Simulation summary

Q: What does DFT (r2SCAN) give for BaZn(CO3)2 [R-3]?
A: The heat of formation is -1.99 eV per atom.